Formula  Symmetry  System  Method  Si–F–Si bond angle [deg]
disilicon dinitride oxide  #36  pair made of a fluorine substitutional on oxygen and a fluorine substitutional on oxygen, charge 0, C1 symmetry, atom: the defect's F with the longer distance to its nearest Si, with 2 Si as neighbours  DFT-r2SCAN  151